crystal & space group & case & method & computed HOMO-LUMO energy gap ΔE$_{HL}$ [eV] \\
\hline
CdHg3SeTe3 & R3m & Br substituting for Se, 1 in 4 & r2SCAN+D4 & 0.000 \\
Cd2Al7GeAs8S2 & Pm & close pair & DFT-LDA & 0.000 \\
NbLa$_{2}$O$_{5}$ & I4/m & neutral F interstitial defect (F$_\text{i}$), 32-atom cell & N12 & 0.000 \\
Ga$_{4}$In$_{4}$As$_{3}$Sb$_{5}$ & P1 & S-for-As substitution (SAs) (site 2 of 2), 1 in 6 & r²SCAN & 0.000 \\
stannite Cu2CdGeSe4 & I-42m & - & AM05 & 0.000 \\
BiSnSbTe$_{4}$ & - & neutral Te on the Sb site (TeSb) in a sheet, 28-atom cell & HISS & 0.000 \\
In6AlN7 & R3m & - & vdW-DF-cx & 0.000 \\
In5GaAs5Sb & Cm & neutral As interstitial, 36-atom cell & r2SCAN+rVV10 & 0.000 \\